Calculated properties

r²SCAN and r²SCAN+rVV10 gives TlAuCl4 in C2/c, no. 15 an optical dielectric constant of 4.18, an ε_ion of 4.86, an index of refraction of 2.04, a birefringence of 0.158, a below-gap reflectance of 0.118 and an αe of 19.9 Å³ per formula unit.
hybrid DFT (HSE06) predicts that BaSi2O2N2 in Cmc21, no. 36 has an optical dielectric constant of 3.49, an index of refraction of 1.87, a birefringence of 0.052, a below-gap reflectance of 0.092 and an αe of 10.1 Å³ per formula unit.
DFT (r2SCAN) predicts that Mg5(BO3)3F in Pnma has an optical dielectric constant of 2.66, an ε_ion of 4.22, an index of refraction of 1.63, a birefringence of 0.032, a below-gap reflectance of 0.058 and an αe of 14.3 Å³ per formula unit.
hybrid DFT (HSE06) predicts that LiSr2Al(CN2)4 in C2/c, no. 15 has an optical dielectric constant of 3.01, an index of refraction of 1.74, a birefringence of 0.449, a below-gap reflectance of 0.072 and an αe of 21.7 Å³ per formula unit.
r²SCAN+rVV10 and HSE06 predicts that NaMn(SCN)3·3H2O in P-3, no. 147 has an optical dielectric constant of 3.02, an ε_ion of 3.30, an index of refraction of 1.74, a birefringence of 0.197, a below-gap reflectance of 0.072 and an αe of 25.3 Å³ per formula unit.
r²SCAN+rVV10 and HSE06 gives MnSbSe2I in C2/m, no. 12 an optical dielectric constant of 9.20, an ε_ion of 20.8, an index of refraction of 3.03, a birefringence of 0.562, a below-gap reflectance of 0.254 and an αe of 23.6 Å³ per formula unit.
DFT (r2SCAN) gives Ag2InBSe4 in I-4, no. 82 an optical dielectric constant of 8.19, an ε_ion of 3.11, an index of refraction of 2.86, a birefringence of 0.021, a below-gap reflectance of 0.233 and an αe of 31.7 Å³ per formula unit.
DFT (r2SCAN) predicts that Ca6PtO8 in Fm-3m, no. 225 has an optical dielectric constant of 3.69, an ε_ion of 7.26, an index of refraction of 1.92, a birefringence of 0.000, a below-gap reflectance of 0.099 and an αe of 23.8 Å³ per formula unit.
hybrid DFT (HSE06) predicts that Na4Al3Ge3O12Cl in P-43n has an optical dielectric constant of 2.27, an index of refraction of 1.51, a birefringence of 0.000, a below-gap reflectance of 0.041 and an αe of 26.2 Å³ per formula unit.
hybrid DFT (HSE06) gives inverse spinel NiAl2O4 in Imma, no. 74 an optical dielectric constant of 3.36, an index of refraction of 1.83, a birefringence of 0.008, a below-gap reflectance of 0.086 and an αe of 6.84 Å³ per formula unit. When NiAl2O4 (Fd-3m) is measured, the refractive index is 1.875 (at 589 nm).
DFT (r2SCAN) predicts that CsLi2BS3 in Pnma, no. 62 has an optical dielectric constant of 3.42, an ε_ion of 4.21, an index of refraction of 1.85, a birefringence of 0.112, a below-gap reflectance of 0.089 and an αe of 17.3 Å³ per formula unit.
r²SCAN and r²SCAN+rVV10 predicts that Bi3B5O12 in Pnma, no. 62 has an optical dielectric constant of 3.83, an ε_ion of 9.92, an index of refraction of 1.96, a birefringence of 0.114, a below-gap reflectance of 0.105 and an αe of 26.9 Å³ per formula unit.
DFT (r2SCAN) predicts that TaIrGe in F-43m has an optical dielectric constant of 16.5, an ε_ion of 7.52, an index of refraction of 4.06, a birefringence of 0.000, a below-gap reflectance of 0.366 and an αe of 10.7 Å³ per formula unit.
r²SCAN and r²SCAN+rVV10 predicts that Ba2YGaS5 in P-1 has an optical dielectric constant of 4.97, an ε_ion of 6.90, an index of refraction of 2.23, a birefringence of 0.061, a below-gap reflectance of 0.145 and an αe of 31.9 Å³ per formula unit.
DFT (r2SCAN) predicts that NdCuO2 in R-3m, no. 166 has an optical dielectric constant of 4.64, an ε_ion of 6.98, an index of refraction of 2.16, a birefringence of 0.145, a below-gap reflectance of 0.134 and an αe of 9.02 Å³ per formula unit.
hybrid DFT (HSE06) predicts that Y4Te2SeS4 in C2/m, no. 12 has an optical dielectric constant of 6.63, an index of refraction of 2.57, a birefringence of 0.130, a below-gap reflectance of 0.194 and an αe of 45.4 Å³ per formula unit.